| crystal | system | theory | remark | piezoelectric constant e31 [C m⁻²] | piezoelectric constant e32 [C m⁻²] | piezoelectric constant e15 [C m⁻²] | piezoelectric constant e24 [C m⁻²] |
|---|---|---|---|---|---|---|---|
| polar orthorhombic (Pca21) Hf0.5Zr0.5O2 with Sc on 9.38% of the cation sites and V on 9.38% of the cation sites | stress-free, one quasi-random Hf13Zr13Sc3V3O64 cell, single domain, axis 1 the long one and 3 along the polarization as counted from fluorite | LDA | not checked against measurements | -1.57 | -1.43 | -0.70 | 0.70 |